beta-trisilicon tetranitride [P63/m, hexagonal], Pt_i, +1 charge state, S = 1/2, near-Ci symmetry / DD-PBE0 on HSE06 geometries / net spin on all the N atoms 0.29 electrons / net spin on all the Pt atoms 0.70 electrons / net spin on all the Si atoms 0.00 electrons